Computed values

Formula, Symmetry, Theory, Real part ε_1 of the complex permittivity for 633 nm light, Absorptive part ε_2 of the complex permittivity for 633 nm light
Hf6Sn2Si, P-62m, DFT (r2SCAN), 4.5, 25
CuSi2P3, Imm2, DFT (r2SCAN), 16, 1.6
K₂PaTeO₆, No. 99, DFT (r2SCAN), 4.5, 0.05
TaAl7, Fm-3m, DFT (r2SCAN), -20, 21
CrFe₂Ni₉, No. 123, DFT (r2SCAN), -12, 35
MgHfRuIr, No. 216, DFT (r2SCAN), -4.0, 17
ScPd₃Zn₂, No. 65, DFT (r2SCAN), 2.3, 21
Y3PtGa3Ge2, P-62m, DFT (r2SCAN), 8.8, 23
Nb4C3N, P2/c, DFT (r2SCAN), -13, 14
Sc₂Pt₃AuSi₄, No. 115, DFT (r2SCAN), 2.8, 14
Rh₈SnGe₂, No. 71, DFT (r2SCAN), -11, 30
Ir2Al9, P21/c, DFT (r2SCAN), 5.4, 26
Y₃Pd₃Cu, No. 44, DFT (r2SCAN), -2.8, 14
Ti₁₁Sb₅, No. 97, DFT (r2SCAN), -1.7, 18
Hf₂Cu₂Al, No. 127, DFT (r2SCAN), -1.4, 24
YCu2Zn10, Fmmm, DFT (r2SCAN), -6.4, 22
Li₃MgHg₂, No. 164, DFT (r2SCAN), -20, 15
Sc4Ru3Al, R-3m, DFT (r2SCAN), -1.2, 15
niobium phosphide, No. 187, DFT (r2SCAN), 10, 23
YIr₆Si₄, No. 187, DFT (r2SCAN), 9.6, 21
YSc₂As₃, No. 71, DFT (r2SCAN), 8.8, 13
Sc₂ZrN₂, No. 166, DFT (r2SCAN), -2.3, 12
LaPtP, P-6m2, DFT (r2SCAN), 5.2, 13
Pd₂Pt₉In, No. 123, DFT (r2SCAN), -22, 22
NbNiZn₂, No. 123, DFT (r2SCAN), 2.3, 12
Sc₃NiPt₂, No. 123, DFT (r2SCAN), -5.2, 7.3
Ag₃Te₂S, No. 63, r²SCAN+rVV10, 6.1, 5.3
Y₃NiRh₂In₃, No. 189, DFT (r2SCAN), 1.7, 16
BaMg₄Sn₈, No. 139, DFT (r2SCAN), -21, 27
Ag₄Au₈Ga, No. 25, DFT (r2SCAN), -18, 5.7
Ca₃Ni₆Zn₂, No. 229, DFT (r2SCAN), -2.1, 21
PdPt₈Cu₂, No. 12, DFT (r2SCAN), -22, 24